compound & space group & case & theory & softest optical mode frequency at q = 0 (negative if unstable) [cm^-1] \\
\hline
MoRuNb$_{2}$ & C2/m & - & HSE06 & 81.77 \\
ordered Al$_{0.8}$Ga$_{0.2}$N & R$\bar{3}$m & - & HSE06 & 140.2 \\
Ba2AgSbO6 & I4/m & - & r2SCAN & 92.38 \\
Zn4SSeTe2 & Cm & +3% uniaxial strain along [010] & PBEsol & 47.72 \\